Computed values

Q: What does HSE give for Li substituting for Cu (site 5 of 5) in AgCu7 (P2/m) (1 in 28)?
A: The density of states within about 0.4 eV of the Fermi level is 0.221 states/eV per atom.

Task: estimate the r²SCAN result for a Cd atom occupying a Ti lattice site in AlTi3C (R-3m) (site fraction 1/21).
Answer: density of states within about 0.4 eV of the Fermi level 0.639 states/eV per atom

Task: estimate the optB88-vdW result for a neutral N interstitial defect in GaPtLa2 (P21/m) (cell size N_atoms = 32).
Answer: density of states within about 0.4 eV of the Fermi level 0.886 states/eV per atom

Q: What does r²SCAN give for a Ge atom occupying an Al lattice site (next to 2 Al, 8 Cu and 2 Ti) in Al2Cu4NiTi (Pmmm) (25% Ge doping, +1% biaxial strain in the (010) plane ({100} in the parent tetragonal cell))?
A: The density of states within about 0.4 eV of the Fermi level is 0.537 states/eV per atom.

Task: estimate the HSE result for a neutral Rh vacancy in Ca2RhZn3 (R-3m) (24-atom cell).
Answer: density of states within about 0.4 eV of the Fermi level 0.411 states/eV per atom

Q: What does GGA-PBEsol give for Ag3Zn3In (P63/m)?
A: The density of states within about 0.4 eV of the Fermi level is 0.241 states/eV per atom.

Task: estimate the GGA-PBEsol result for HgCu2GeS2Te2 (Fmm2) (remark: doubtful: the average over energy may be far from the value at the Fermi level itself, and can even change the other way).
Answer: density of states within about 0.4 eV of the Fermi level 0.181 states/eV per atom

Task: estimate the GGA-PBEsol result for a neutral C vacancy (next to 3 Ta and 3 Ti) in TiTa5Al2C4 (P-3m1) (48-atom cell).
Answer: density of states within about 0.4 eV of the Fermi level 0.268 states/eV per atom

Task: estimate the revTPSS result for a neutral Mo monovacancy in MoW3C4 (P-6m2) (cell size N_atoms = 32).
Answer: density of states within about 0.4 eV of the Fermi level 0.228 states/eV per atom

Q: What does HSE12 give for an Al atom occupying a Si lattice site (9-fold site) in Ni2PdSi4 (R-3m) (site fraction 1/16)?
A: The density of states within about 0.4 eV of the Fermi level is 0.206 states/eV per atom.

Q: What does r2SCAN+SOC give for PtNi2Al3 (P4/mmm)?
A: The density of states within about 0.4 eV of the Fermi level is 0.392 states/eV per atom.

Task: estimate the r2SCAN+SOC result for a Ti atom occupying a Nb lattice site in RuMoNb6 (Pm-3) (site fraction 1/24).
Answer: density of states within about 0.4 eV of the Fermi level 0.966 states/eV per atom

Task: estimate the mBEEF result for a neutral Au monovacancy (site 3 of 3) in Ga3InAu4La2 (P-4m2) (cell size N_atoms = 30).
Answer: density of states within about 0.4 eV of the Fermi level 0.532 states/eV per atom

Task: estimate the r²SCAN result for Ni substituting for Al in Y3ZnAl2 (P4/mmm) (1 in 8).
Answer: density of states within about 0.4 eV of the Fermi level 0.590 states/eV per atom

Task: estimate the LDA result for a Pb atom occupying an Au lattice site (site 4 of 4) in Au5Ba2As3 (C222) (site fraction 1/15).
Answer: density of states within about 0.4 eV of the Fermi level 0.387 states/eV per atom

Q: What does vdW-DF3-opt1 give for InAlB4N2Sb4 (Cm) (remark: doubtful: the average over energy may be far from the value at the Fermi level itself, and can even change the other way)?
A: The density of states within about 0.4 eV of the Fermi level is 0.110 states/eV per atom.

Task: estimate the HSEsol result for In2Fe8Zr3Hf3 (Cm).
Answer: density of states within about 0.4 eV of the Fermi level 0.397 states/eV per atom and energy of mixing from Hf3Fe4In and Zr3Fe4In in the R-3m structure -7.562 meV/atom

Q: What does HSE give for a Li atom occupying a Ga lattice site in GaZnCu6 (P-6m2) (site fraction 1/6)?
A: The density of states within about 0.4 eV of the Fermi level is 0.239 states/eV per atom.

Task: estimate the GGA-PBEsol result for Ga3Zr2Mg3 (Pmmm).
Answer: density of states within about 0.4 eV of the Fermi level 0.352 states/eV per atom

Q: What does TASK give for ZnAuLaAs2 (P3m1)?
A: The density of states within about 0.4 eV of the Fermi level is 0.046 states/eV per atom.

Q: What does GGA-PBEsol give for Cd4PtPdY3 (Cm)?
A: The density of states within about 0.4 eV of the Fermi level is 0.466 states/eV per atom and the energy of mixing from Y3Pd2Cd4 and Y3Pt2Cd4 in the C2/m structure is -0.533 meV/atom.

Q: What does BEEF-vdW give for a neutral Ge monovacancy (site 1 of 2) in Ir4YGe6 (I-42m) (cell size N_atoms = 33)?
A: The density of states within about 0.4 eV of the Fermi level is 0.214 states/eV per atom.

Task: estimate the HSEsol result for a neutral Se monovacancy (next to 6 In) in Ga2In5Te5Se2 (P1) (cell size N_atoms = 42).
Answer: density of states within about 0.4 eV of the Fermi level 0.325 states/eV per atom

Q: What does GGA-PBEsol give for Mg substituting for Mn in TbMn2Si2 (I4/mmm) (1 in 10) (remark: not the ground state)?
A: The density of states within about 0.4 eV of the Fermi level is 1.776 states/eV per atom, the spin polarisation near the Fermi level is -67.34 %, the net spin moment of the cell is 46.09 μB and the largest spin moment on one atom is 5.954 μB.